[r2SCAN+rVV10] fluorinated ZnO(10-10) in the wurtzite structure, 11.9×10¹⁴ F/cm², top Zn atom (originally bonded to 4 F and 1 O) carrying 1 CH3COO (the surface has 1 F fewer), 1.34 nm² cell (remark: the surface is metastable, as it has a lower form): Bader partial charge on the zinc atom = 1.43 e, total ligand charge by Bader partitioning = -0.65 e, displacement of the Zn atom away from the surface = 0.07 Å, shortest bond length between the Zn atom and the surface = 1.94 Å, number of unbroken bonds between the Zn atom and the surface = 4